Computed values

Task: estimate the r2SCAN+rVV10 result for As2Se3 (C2/m).
Answer: shear modulus 20 GPa and Young's modulus 49 GPa
Measurements on As2Se3 (amorphous) find a shear modulus of 7 GPa (solid-like (unrelaxed) modulus of the glass). Measurements on As2Se3 (amorphous, glass) find a Young's modulus of 18.3 GPa.

Task: estimate the r2SCAN+rVV10 result for wurtzite InSb (P63mc).
Answer: shear modulus 22 GPa and Young's modulus 57 GPa
As measured, InSb (zincblende, F-43m) has a shear modulus of 24.2 GPa (isotropic polycrystal average) and a Young's modulus of 61.9 GPa (isotropic polycrystal average).

Task: estimate the r2SCAN result for OsRh31Ge16 (osmium rhodium germanide) (Pm).
Answer: volume 13.9 Å³ per atom

Task: estimate the r2SCAN result for Zn7Ge(SH)12Cl4 (C2).
Answer: density 2.62 g/cm³, energy above competing phases 30 meV/atom and cohesive energy 2.88 eV/atom

Q: What does r2SCAN+rVV10 give for Na3Zn2AuO3 (sodium zinc gold oxide) (P-62m)?
A: The volume is 18.2 Å³ per atom.

Q: What does r2SCAN+rVV10 give for interstitial H in Cu11Mg2BeInSn5Te20 (P1)?
A: The binding energy of one added H atom is -1.13 eV, the volume that one added H atom takes up is 18.0 Å³ and the change of the cell's net moment with one H atom added is 0.00 μB.

Q: What does r2SCAN+rVV10 give for B1 HfC?
A: The calculated band gap is 0.00 eV.

Q: What does r2SCAN give for Pt4Cu3Sb (platinum copper antimonide) (I4/mmm)?
A: The energy of formation is -0.23 eV per atom.